Calculations on PdLi4 (Immm) with PET-OMAD-S (machine-learned potential) yield a Hill shear modulus of 11.60 GPa, a VRH-averaged elastic modulus E of 30.81 GPa, a ν_VRH of 0.328, a speed of sound (longitudinal, polycrystalline) of 3.992 km s⁻¹, a transverse sound velocity vt of the polycrystalline aggregate of 2.021 km s⁻¹ and an elastic Debye temperature θD of 269.5 K.
With MACE-MPA-0 (machine-learned potential), we obtain for HfTa7 (P4/mmm, tetragonal) a Hill shear modulus of 27.19 GPa, a VRH-averaged elastic modulus E of 77.53 GPa, an elastic constant C11 of 224.8 GPa, an elastic constant C12 of 152.3 GPa, an elastic constant C13 of 158.6 GPa and an elastic constant C33 of 186.7 GPa.
With GFN1-xTB (tight binding), we obtain for GeSi (P6_3mc, hexagonal) a Hill shear modulus of 38.90 GPa, a VRH-averaged elastic modulus E of 99.74 GPa, an elastic constant C11 of 132.9 GPa, an elastic constant C12 of 53.27 GPa, an elastic constant C13 of 42.33 GPa and an elastic constant C33 of 144.2 GPa.
Calculations on Co3Ni4 (I4/mmm, tetragonal) with MEAM (force field) yield a Hill shear modulus of 91.03 GPa, a VRH-averaged elastic modulus E of 237.0 GPa, an elastic constant C11 of 340.8 GPa, an elastic constant C12 of 101.6 GPa, an elastic constant C13 of 156.2 GPa and an elastic constant C33 of 281.7 GPa.
Calculations on Fe5Ni3PdPt (Amm2, orthorhombic) with EAM (force field) yield a Hill shear modulus of 44.29 GPa, a VRH-averaged elastic modulus E of 120.9 GPa, a ν_VRH of 0.365, a speed of sound (longitudinal, polycrystalline) of 4.445 km s⁻¹, a transverse sound velocity vt of the polycrystalline aggregate of 2.051 km s⁻¹ and an elastic Debye temperature θD of 301.0 K.
With SevenNet-l3i5 (machine-learned potential), we obtain for La3O3S (R-3, rhombohedral) a Hill shear modulus of 35.01 GPa, a VRH-averaged elastic modulus E of 91.18 GPa, an elastic constant C11 of 131.8 GPa, an elastic constant C12 of 67.25 GPa, an elastic constant C13 of 45.27 GPa and an elastic constant C33 of 117.0 GPa.
With PET-OMAD-S+D3(BJ) (machine-learned potential), we obtain for BrOTl (Pmmn, orthorhombic) a Hill shear modulus of 16.93 GPa, a VRH-averaged elastic modulus E of 44.14 GPa and a ν_VRH of 0.303.
With vdW-DF3-opt2, we obtain for NaZnPbSb (F-43m) a Hill shear modulus of 5.68 GPa, a VRH-averaged elastic modulus E of 16.16 GPa, an elastic constant C11 of 45.54 GPa, an elastic constant C12 of 29.14 GPa, an elastic constant C44 of 4.43 GPa and a ν_VRH of 0.422.
With DFT (PBEsol), we obtain for CdHg5S5Se (P3m1, trigonal) a Hill shear modulus of 15.44 GPa, a VRH-averaged elastic modulus E of 42.55 GPa, an elastic constant C11 of 80.33 GPa, an elastic constant C12 of 51.36 GPa, an elastic constant C13 of 42.35 GPa and an elastic constant C33 of 91.22 GPa.
With PET-MAD-S 1.6 (machine-learned potential), we obtain for MoO8Pb2W (I-4, tetragonal) a Hill shear modulus of 23.03 GPa, a VRH-averaged elastic modulus E of 62.48 GPa, an elastic constant C11 of 107.3 GPa, an elastic constant C12 of 69.59 GPa, an elastic constant C13 of 52.86 GPa and an elastic constant C33 of 93.33 GPa.
With PET-MAD-S 1.6 (machine-learned potential), we obtain for InB2NSb2 (P3m1) a Hill shear modulus of 53.32 GPa, a VRH-averaged elastic modulus E of 134.6 GPa, an elastic constant C11 of 191.8 GPa, an elastic constant C12 of 52.33 GPa, an elastic constant C13 of 36.05 GPa and an elastic constant C33 of 217.2 GPa.
Calculations on AuRu3Y2 (R-3m, rhombohedral) with PET-OMat-S (machine-learned potential) yield a Hill shear modulus of 46.36 GPa, a VRH-averaged elastic modulus E of 126.2 GPa, an elastic constant C11 of 217.4 GPa, an elastic constant C12 of 151.5 GPa, an elastic constant C13 of 104.5 GPa and an elastic constant C33 of 217.2 GPa.